Simulation summary

Calculations on rhombohedral SrMgSbI (No. 166) with r2SCAN+rVV10 yield an average volume per atom of 35.7 A^3/atom. With r2SCAN+rVV10, we obtain for rhombohedral ThOI (No. 166) a mn* parallel to the (001) plane of 1.7 mₑ and an electron effective mass along c of 0.49 mₑ. With r2SCAN meta-GGA, we obtain for monoclinic La₂Ru₂GaSn (No. 8) an electron occupation of the 5d subshell per lanthanum atom of 2.2, a La 5d-band center vs. EF (occupied states) of -2.21 eV, an electron occupation of the 4f subshell per lanthanum atom of 0.3, a La 4f-band center vs. EF (occupied states) of -1.35 eV, an electron occupation of the 4d subshell per ruthenium atom of 7.4 and a Ru 4d-band center vs. EF (occupied states) of -1.93 eV. Calculations on orthorhombic Sc₃Pt₄Zn₄ (No. 71) with r2SCAN meta-GGA yield a NN Pt–Zn separation of 2.50 angstrom and a NN Sc–Pt separation of 2.81 angstrom.